DFT results

compound; symmetry; system; method; remark; formation energy [eV/atom]
CaIrMg2; No. 63; -; SCAN+rVV10; doubtful: it includes the strain energy of another functional's geometry; -0.4
In3PAsSb; P3m1; -; OFR2; doubtful: it includes the strain energy of another functional's geometry; -0.2
CuMoNb2; No. 123; -; PET-MAD-S 1.6 (machine-learned potential); -; 0.0
Cu2GeSe2Te; No. 44; -; PET-OMat-S (machine-learned potential); -; -0.2
Ta4Se3S5; R3m; -; rVV10; -; -1.0
GeO2Pb6Si; No. 123; -; SevenNet-l3i5 (machine-learned potential); -; -0.1
Pb4Se4TeZn; No. 107; -; PET-OMat-S (machine-learned potential); -; -0.4
Rh3Ti; No. 194; -; PBEsol; -; -0.6
AuSn2Sr; No. 63; -; optB88-vdW; doubtful: it includes the strain energy of another functional's geometry; -0.6
TaW4; No. 87; -; MS-B86bl; doubtful: it includes the strain energy of another functional's geometry; -0.1
AuAlSnSe4; I-4; -; HSE06; -; -0.5
Ge2Hf3SiZr3; No. 189; -; BEEF-vdW; -; -0.6
NbPt2Ta3W2; No. 25; -; MS-B86bl; doubtful: it includes the strain energy of another functional's geometry; -0.3
CsIn5S8; No. 12; -; MS-B86bl; doubtful: it includes the strain energy of another functional's geometry; -0.6
AlFeSn; No. 107; -; SCAN; -; 0.1
MgIrRuNiC; Pmmm; -; RPA@r²SCAN; -; 0.0
Mg3SnSe2Te2; P4/mmm; -; PBEsol; -; -0.8
HfAu8; I4/mmm; -; HSE06; doubtful: it includes the strain energy of another functional's geometry; -0.2
Ga2WZn; No. 119; -; optB88-vdW; -; 0.1
C3Ga2Ti5; No. 166; -; PBEsol; -; -0.9
Ca2LaO6Ta; No. 148; -; HSE06; -; -3.2
InTaO4; C2; -; r2SCAN; -; -2.6
hexagonal Mn3Sn; No. 194; -; PBEsol; -; 0.1
AgBaHfKS4; No. 112; -; LAK; doubtful: it includes the strain energy of another functional's geometry; -1.6
ClHgI3In2Pb; No. 1; ordered, space group P1, 40% unlike pairs; WC; doubtful: it includes the strain energy of another functional's geometry; -0.7
CdGe2; No. 166; -; r²SCAN-L; -; 0.2
FeIn5; I4/mcm; -; LDA; doubtful: it includes the strain energy of another functional's geometry; 0.1
V7Ru; I4/mmm; -; LDA; -; -0.2
C4HfNZr4; No. 139; -; HSE06; doubtful: it includes the strain energy of another functional's geometry; -1.2
Cu3NiPt; No. 44; -; rMS-RPBEl; doubtful: it includes the strain energy of another functional's geometry; 0.0
Ag2Ba2Bi2S3Se3; No. 6; -; r2SCAN; -; -1.0
Cu2GeSe4Sr; No. 121; -; SevenNet-l3i5 (machine-learned potential); -; -0.7